Computed values

When an S atom (bonded to 2 H, and to Si of the surface) of intact adsorbed H2S on Si₀.₅Ge₀.₅(100)-p(2×2) (clean, asymmetric-dimer model) (0.82 nm⁻² coverage) is calculated with r2SCAN ΔSCF on r2SCAN+rVV10 geometries (remark: not checked against measurements; one random arrangement of the alloy; at best metastable, as a reacted form is lower), the XPS chemical shift of S 2p3/2 vs. S bonded to 2 H in H₂S(g) is -0.86 eV, the initial-state term of ΔE_B(S 2p3/2) relative to S attached to 2 H in H₂S gas is 2.52 eV and the screening term in ΔE_B(S 2p3/2) relative to S bound to 2 H in H₂S(g) is -3.38 eV.
When an S atom (in Cl2S, which has no bond to the surface; bonded to 2 Cl) of reacted SOCl2 (split into Cl2S (with no bond to the surface) and O (on Si)) on Cl-terminated Si(100)-(2×1) (one Cl per dimer atom) (0.85 nm⁻² coverage) is calculated with PBEsol ΔSCF on r2SCAN+rVV10 geometries (remark: not checked against measurements; other products may be lower; less sure, as electrons probably drifted into a level that the hole pulls down), the ΔE_b(S 2p3/2) relative to the S site with bonds to O and 2 Cl in an isolated SOCl₂ molecule is -4.08 eV.
We ran r2SCAN ΔSCF on r2SCAN+rVV10 geometries on an S atom (bonded to H and C, and to Zn of the surface) of intact adsorbed EtSH on fluorinated ZnO(10-10) surface of wurtzite, 11.9 F per nm² (0.75 nm⁻² coverage) (remark: not checked against measurements; the surface is metastable, as it has a lower form; a bond of the surface opens) and found that its S 2p3/2 core-level shift (CLS) referenced to S bonded to H and C in gas-phase C2H5SH is 1.68 eV, its initial-state part of the S 2p3/2 shift (relative to S bonded to H and C in gaseous EtSH) is 3.04 eV and its final-state (screening) part of the S 2p3/2 shift (relative to S bonded to H and C in gaseous EtSH) is -1.36 eV.
We ran PBEsol ΔSCF on r2SCAN+rVV10 geometries on an S atom (in SH; bonded to H, and to Ge of the surface) of the adsorbed product of the step H2S → SH* + H* (H2S dissociates at a bond to H) on clean Ge(100)-p(2×2) surface with asymmetric dimers (0.78 nm⁻² coverage) (remark: not checked against measurements; the product may have lower forms) and found that its XPS chemical shift of S 2p3/2 vs. S bonded to 2 H in H₂S(g) is -3.45 eV.
When an S atom (bonded to O of the surface; accepting 2 H bonds from O) of adsorbed atomic S on (101) face of alpha-cristobalite SiO₂ with 2.4 O-bound trimethylsilyl groups and 2.4 OH groups per square nanometre (0.61 nm⁻² coverage) is calculated with HSE06 ΔSCF on r2SCAN+rVV10 geometries (remark: not checked against measurements; one of several forms of this termination; at best metastable, as a reacted form is lower; less sure, as electrons probably drifted into a level that the hole pulls down), the XPS chemical shift of S 2p3/2 vs. S bonded to 2 H in H₂S(g) is -2.39 eV.
When an S atom (in SH; bonded to H, and to 2 Ti of the surface) of the adsorbed product of the step H2S → SH* + H* (H2S dissociates at a bond to H) on bare TiN(100) (coverage 0.86 per nm²) is calculated with PBEsol ΔSCF on r2SCAN+rVV10 geometries (remark: not checked against measurements; the product may have lower forms), the XPS chemical shift of S 2p3/2 vs. S bonded to 2 H in H₂S(g) (adsorbate-free surface work function added) is -5.49 eV.
We ran HSE06 ΔSCF on r2SCAN+rVV10 geometries on an S atom (bonded to 2 H, and to Ga of the surface) of intact adsorbed H2S on bare (110) face of GaAs (0.74 nm⁻² coverage) (remark: not checked against measurements) and found that its XPS chemical shift of S 2p3/2 vs. S bonded to 2 H in H₂S(g) is -1.62 eV.
When an S atom (in F2S; bonded to 2 F, and to Ni of the surface) of reacted SF4 (split into F2S (on Ni) and 2 × F (on Si)) on pristine (010) facet of Pnma NiSi (smallest lattice constant b) (0.89 nm⁻² coverage) is calculated with r2SCAN ΔSCF on r2SCAN+rVV10 geometries (remark: not checked against measurements; the thin slab distorts; the surface is metastable, as it has a lower form; other products may be lower), the XPS chemical shift of S 2p3/2 vs. S bonded to 4 F in SF₄(g) (adsorbate-free surface work function added) is -7.82 eV, the initial-state S 2p3/2 binding energy shift (vs. S bound to 4 F in gaseous SF₄, work function of the adsorbate-free surface added) is -3.28 eV and the final-state (FS) term of the S 2p3/2 CLS (ref. S bound to 4 F in SF₄ gas, adsorbate-free surface WF added) is -4.54 eV.
When an S atom (bonded to H and C, and to Ta of the surface) of intact adsorbed EtSH on amorphous Ta₂O₅ bearing 4.7 OH groups per square nanometer (0.79 nm⁻² coverage) is calculated with PBEsol ΔSCF on r2SCAN+rVV10 geometries (remark: not checked against measurements; one small patch, and a learned potential made the glass; the surface is metastable, as it has a lower form), the S 2p3/2 core-level shift (CLS) referenced to S bonded to H and C in gas-phase C2H5SH is -0.73 eV.
We ran r2SCAN ΔSCF on r2SCAN+rVV10 geometries on an S atom (bonded to 2 H, and to Hf of the surface) of intact adsorbed H2S on fluorinated m-HfO₂(-111) at a coverage of 18.3 F atoms nm⁻² (0.76 nm⁻² coverage) (remark: not checked against measurements; the surface is metastable, as it has a lower form; a bond of the surface opens) and found that its XPS chemical shift of S 2p3/2 vs. S bonded to 2 H in H₂S(g) is 0.30 eV, its initial-state term of ΔE_B(S 2p3/2) relative to S attached to 2 H in H₂S gas is 1.94 eV and its screening term in ΔE_B(S 2p3/2) relative to S bound to 2 H in H₂S(g) is -1.64 eV.